DFT results

Q: What does r²SCAN give for a Ga atom (bonded to 4 O; 3.60 Å from the defect) at an O vacancy holding one H (charge +1; as H on metal; the missing O was bonded to 1 In, 1 Ga and 2 Zn; nearest metals Ga at 1.9 Å, Zn at 2.0 Å, In at 2.3 Å, Zn at 2.6 Å and Ga at 3.5 Å) in low-density amorphous InGaZnO4 (5.53 g/cm³) (remark: not checked against measurements; a learned potential made the glass; without the cell's charged background, about 0.2 eV higher per unit of positive charge; with the core hole its sign may differ)?
A: The initial-state Ga 1s binding-energy shift (relative to its element's mean in the defect-free film) is 0.07 eV and the initial-state Ga 1s binding-energy shift (relative to the same atom without the defect) is 0.10 eV.